initially bare bixbyite Y2O3(111) after replacing 6.2 O per nm² with S, surface area of 1.94 nm² per cell; r2SCAN+rVV10 (remark: a rebuilt layer, which a real surface needn't reach); highest occupied energy level in the top half of the slab with respect to vacuum: -6.62 eV; vacuum-referenced CBM projected on the upper half of the slab: -3.78 eV
F-modified GaN(0001) surface (3 F per 4 top Ga) after exchanging 1.9 N per nm² for 3 F each, surface area of 1.05 nm² per cell; HSE06//r2SCAN+rVV10 (remark: the polar slab has an unscreened field); highest occupied energy level in the top half of the slab with respect to vacuum: -8.77 eV; vacuum-referenced CBM projected on the upper half of the slab: -4.69 eV